| Formula | Symmetry | Functional | Result |
|---|---|---|---|
| ScIrPtAl | F-43m | DFT-r2SCAN | Bader volume averaged over Sc sites 9.0 Å^3; Bader volume averaged over Ir sites 24.0 Å^3; Bader volume averaged over Pt sites 23.0 Å^3; Bader volume averaged over Al sites 5.9 Å^3 |
| Mg₂SrY | P4/mmm, tetragonal | DFT-r2SCAN | width of the energy range where the principal components of Re ε differ in sign 0.00 eV; average interband contribution to Im(ε) in the 800–2500 nm range 29 |
| ordered Rb₀.₂K₀.₈Cl | C2/m, monoclinic | r2SCAN+rVV10 | mean Bader charge on rubidium atoms 0.84 e; mean Bader charge on potassium atoms 0.85 e; mean Bader charge on chlorine atoms -0.85 e |
| RhSrZn₂ | R3̄m, rhombohedral | DFT-r2SCAN | width of the energy range where the principal components of Re ε differ in sign 0.15 eV; average interband contribution to Im(ε) in the 800–2500 nm range 27 |
| Ge₃Sc₈SeTe₄ | R3̄m, rhombohedral | DFT-r2SCAN | compression modulus 74 GPa |
| As₂K₂S₆Zr | P3̄, trigonal | r2SCAN+rVV10 | Vzz(K) -0.55 ×10²¹ V/m²; potassium electric field gradient (EFG) asymmetry parameter 0.00; absolute value of eQV_zz/h at the potassium nucleus 0.807 MHz; highest-frequency K NQR line 0.403 MHz; Vzz(Zr) -0.72 ×10²¹ V/m²; zirconium electric field gradient (EFG) asymmetry parameter 0.00 |
| SrCaRhZn | R3m | r2SCAN+rVV10 | optical absorption per unit volume of a small spherical particle in water between 400 and 700 nm 29 μm²/μm³; optical absorption per unit volume of a small spherical particle in water between 700 and 1350 nm 9.9 μm²/μm³ |
| Rh₂ScZr₆ | C2/m, monoclinic | DFT-r2SCAN | compression modulus 100 GPa |